Simulation summary

Compound & Space group & Method & Formation enthalpy [eV atom⁻¹] \\
\hline
Al16BiO48Sb15 & R3 & optB86b-vdW & -2.31 \\